Computed values

a 2-atom Mn cluster on graphene (lowest heaped or upright form) was studied in r²SCAN+rVV10, where its smallest Mn-Mn separation within the cluster equals 2.43 Å, its shortest interatomic distance to C in the surface equals 2.25 Å, its net atomic charge summed over the cluster, Bader method equals 0.79 e, its μ_spin(cluster), Hirshfeld equals 1.3 Bohr magnetons and its E_adh, frozen free-cluster reference (positive = bound) equals 0.70 eV.
Within r²SCAN+rVV10, Mn_5 cluster on an h-BN monolayer (minimum-energy piled-up or vertical arrangement) is found to have a smallest Mn-Mn separation within the cluster of 2.56 Å, a shortest interatomic distance to N in the surface of 2.20 Å, a net atomic charge summed over the cluster, Bader method of 0.45 e, a μ_spin(cluster), Hirshfeld of 5.1 Bohr magnetons and an E_adh, frozen free-cluster reference (positive = bound) of 1.04 eV.
Within r²SCAN+rVV10, a cluster of 5 Mn atoms on the bare monoclinic HfO2(-111) surface (minimum-energy piled-up or vertical arrangement) is found to have a smallest Mn-Mn separation within the cluster of 2.48 Å, a shortest interatomic distance to O in the surface of 1.92 Å, a net atomic charge summed over the cluster, Bader method of 1.07 e, a μ_spin(cluster), Hirshfeld of 3.2 Bohr magnetons and an E_adh, frozen free-cluster reference (positive = bound) of 5.46 eV.
Within r²SCAN+rVV10, Mn_5 on TiN(111):NH, with NH in all sites of the next N layer (minimum-energy piled-up or vertical arrangement) (remark: an idealized termination) is found to have a smallest Mn-Mn separation within the cluster of 2.83 Å, a shortest interatomic distance to N in the surface of 2.07 Å, a net atomic charge summed over the cluster, Bader method of 3.21 e, a μ_spin(cluster), Hirshfeld of 5.6 Bohr magnetons and an E_adh, frozen free-cluster reference (positive = bound) of 6.98 eV.